At the WC level, rhombohedral Zr₂Ti₂CN₃(112̄0) surface (R3m) (4.7 Å thick) (remark: doubtful: it includes the strain energy of another functional's geometry) shows a surface energy of 3.23 J/m². According to SevenNet-0 (machine-learned potential), the (100) surface of TaNb2Mo3 (Pmma) (9.1 Å film) has a surface energy of 2.38 J/m². At the DFT-PBEsol level, hexagonal Y₃CBi(101̄0) surface (P6₃/mmc) (11.7 Å thick) shows a surface energy of 0.65 J/m². At the DFT-PBEsol level, the (11-20) surface of Mn2ZnC (R-3m) (5.6 Å film) shows a surface energy of 2.39 J/m². According to DFT-PBEsol, tetragonal Sr₂ScO₃Cl(100) surface (P4/nmm) (8.1 Å thick) has a surface energy of 0.75 J/m². According to MS0, orthorhombic In₂AlSb₃(100) surface (Cmc2₁) (8.9 Å thick) (remark: doubtful: it includes the strain energy of another functional's geometry) has a surface energy of 0.43 J/m². At the WC level, B19′ NiTi(001) surface (4.6 Å thick) (remark: doubtful: it includes the strain energy of another functional's geometry) shows a surface energy of 1.93 J/m². At the DFT-HSE06 level, orthorhombic-I hafnia(010) surface (15.0 Å thick) shows a surface energy of 1.94 J/m². According to PET-OMat-S (machine-learned potential), monoclinic BeAs₂(001) surface (P2₁/c) (11.0 Å thick) has a surface energy of 0.82 J/m². According to r²SCAN+SOC, the (100) surface of Sc2As (P4/nmm) (11.8 Å film) (remark: doubtful: it includes the strain energy of another functional's geometry) has a surface energy of 1.25 J/m². At the DFT-HSE06 level, the (100) surface of MoPtNi2 (I4/mmm) (3.7 Å film) (remark: doubtful: it includes the strain energy of another functional's geometry) shows a surface energy of 2.58 J/m². At the r²SCAN+SOC level, the (010) surface of AuAl (Pnma) (7.0 Å film) shows a surface energy of 1.26 J/m².